First-principles data

PtAu3 [C2/m] was studied in MACE-MPA-0 (machine-learned potential) (remark: without LO-TO splitting), where its highest Γ-point phonon frequency equals 148 cm^-1. Within r²SCAN, MgTaIrZn [F-43m] (remark: without LO-TO splitting) is found to have a highest Γ-point phonon frequency of 310 cm^-1. Within r²SCAN, Br1 Cs1 H1 I1 [Pm] (remark: without LO-TO splitting) is found to have a highest Γ-point phonon frequency of 1066 cm^-1. Within GGA-PBEsol, C2 N3 V2 W3 [P-6m2] (remark: without LO-TO splitting) is found to have a highest Γ-point phonon frequency of 716 cm^-1.